Computed values

Cs2Ce2Se3S (P3m1) was studied in HSE06, where its calculated band gap equals 3.0 eV.

Bi2CoTiO6 (R3) was studied in HSE06, where its calculated band gap equals 3.5 eV.

Ba2LaF7 (P21/c) was studied in HSE06, where its calculated band gap equals 8.8 eV.

CaAg2P4O12 (P4/nbm) was studied in HSE06, where its calculated band gap equals 4.6 eV.

Within HSE06, Rb4Ag2BiSb (Amm2) is found to have a calculated band gap of 1.6 eV.

RbInI3 (P-1) was studied in HSE06, where its calculated band gap equals 2.9 eV.

Rb2Ce2USe6 (C2/m) was studied in HSE06, where its calculated band gap equals 2.5 eV.

Within r²SCAN, LaFe2Ga (Pmma) is found to have a calculated band gap of 0.0 eV.

Within HSE06, Fr2O (francium oxide) (R-3m) is found to have a calculated band gap of 1.7 eV.

Rb(NH3)2Cl (Ibam) was studied in HSE06, where its calculated band gap equals 6.1 eV.

Cs2U2O7 (cesium diuranate) (C2/m) was studied in HSE06, where its calculated band gap equals 3.5 eV.

Within HSE06, SrPd4As6 (C2/c) is found to have a calculated band gap of 0.1 eV.